Computed values

According to r²SCAN+rVV10, C12H21NO3S (P21) has a per-atom electron population of the occupied N(2p) states of 3.8, a normalized first moment of the occupied N 2p projected density of states about the VBM of -4.42 eV, a per-atom electron population of the occupied S(3p) states of 2.7 and a normalized first moment of the occupied S 3p projected density of states about the VBM of -4.52 eV.

At the r²SCAN+rVV10 level, YSnTe (P4/nmm) shows a per-atom electron population of the occupied Y(4d) states of 2.0, a per-atom electron population of the occupied Sn(5s) states of 1.4, an occupied Sn 5s band centre relative to EF of -7.08 eV, a per-atom electron population of the occupied Sn(5p) states of 2.7, a per-atom electron population of the occupied Te(5s) states of 1.7 and an occupied Te 5s band centre relative to EF of -11.03 eV.